Y4In2O9 [Cm] was studied in WC (remark: doubtful: it includes the strain energy of another functional's geometry), where its mixing enthalpy with respect to C2/m Y2O3 and C2/m In2O3 equals 30.55 meV/atom.

Within HSE06, YIn5O9 [Cm] (remark: doubtful: it includes the strain energy of another functional's geometry) is found to have a mixing enthalpy with respect to C2/m Y2O3 and C2/m In2O3 of -1.008 meV/atom.